Computed values

When a neutral magnesium monovacancy (4-fold site) in MgSnO2 (P21/m, monoclinic) (32-atom cell, from the pure elements) is calculated with PBE+D3(BJ), the formation energy is 5.98 eV. We ran LAK on Lu4ScGaAl2O12 (R3, rhombohedral) (remark: doubtful: it includes the strain energy of another functional's geometry) and found that its energy of mixing from Lu2GaAlO6 and Lu2ScAlO6 in the R3 structure is 2.725 meV/atom. We ran PBEsol on a neutral nitrogen monovacancy in WVN2 (P63/mmc, hexagonal) (32-atom cell, from the pure elements) (remark: doubtful: it includes the strain energy of another functional's geometry) and found that its formation energy is 3.47 eV. We ran PBEsol on a (001) slab of CdSe2O5 (C2/c, monoclinic) (13.1 Å film) and found that its mean distance to the nearest neighbour is 1.771 Å, its distance between the film's outermost nuclei is 12.09 Å and its shortest distance between two atoms is 1.672 Å.